Computed values

AlCuNb (I4mm), (100) surface, 5.7 Å slab; BEEF-vdW; electronic DOS in a window of about ±0.2 eV centered on the Fermi energy 0.533 states/eV per atom
Al₄In₃P₄Sb₃ (R3m), neutral point defect V(Sb) (site 2 of 3), 42-atom supercell; GGA-PBEsol; electronic DOS in a window of about ±0.4 eV centered on the Fermi energy 0.132 states/eV per atom
Zr₃Hf₃C₄N₂ (P3̄m1), neutral point defect V(Hf) (next to 6 C), 36-atom supercell; r²SCAN; electronic DOS in a window of about ±0.4 eV centered on the Fermi energy 0.158 states/eV per atom
SrBa₂SeO₆ (Fm3̄m), point defect Br(O), site fraction 1/24; HSE; calculated maximum bandgap in the neighbourhood of the Fermi energy 1.554 eV; calculated gap between the highest occupied and lowest unoccupied levels 1.406 eV; total spin magnetic moment of the cell 1 μB; maximum local spin moment 0.179 μB